Computed values

Task: estimate the r²SCAN result for CoIr2 (space group P6_3mc, #186).
Answer: atomic volume 13.3 Å³/atom

Q: What does r²SCAN give for Mn2PdAl (space group I4/mmm, #139) (remark: the magnetic order is undecided)?
A: The maximum local magnetic moment is 3.89 Bohr magnetons, the saturation magnetic polarisation J_s is 0.00 T, the magnitude of the spin polarization at the Fermi level is 0.00 % and the energy of the lowest non-ferromagnetic order relative to the ferromagnetic state is -3 meV per magnetic atom.

Task: estimate the r²SCAN+rVV10 result for ScTiSbO6 (space group Pna2_1, #33).
Answer: net spin moment 0.00 μB/atom

Q: What does r²SCAN give for AlF3 (space group Pnma, #62)?
A: The volumetric mass density is 3.52 g/cm3, the energy relative to competing phases is 273 meV atom⁻¹ and the cohesive energy (E_coh) is 5.15 eV atom⁻¹.
As measured, AlF3 (R-3c) has a cohesive energy of 2067.5 kJ/mol, or 5.3571 eV per atom (298 K, standard enthalpy of atomisation). As measured, AlF3 (trigonal, R-3c) has a density of 3.1 g/cm³.

Q: What does r²SCAN give for Gd4O5 (space group P-3m1, #164)?
A: The volumetric mass density is 7.87 g/cm3, the energy relative to competing phases is 53 meV atom⁻¹ and the cohesive energy (E_coh) is 6.76 eV atom⁻¹.

Task: estimate the r²SCAN+U result for Cu4Mn3FeIn8O20 (space group P-6m2, #187).
Answer: calculated electronic band gap 0.35 eV

Task: estimate the r²SCAN result for Ge2IrO6 (space group P-421m).
Answer: maximum local magnetic moment 0.25 Bohr magnetons, saturation magnetic polarisation J_s 0.00 T and energy of the lowest non-ferromagnetic order relative to the ferromagnetic state -22 meV per magnetic atom

Q: What does r²SCAN give for Y3MoN5 (space group Pbcn, #60)?
A: The net spin moment is 0.00 μB/atom.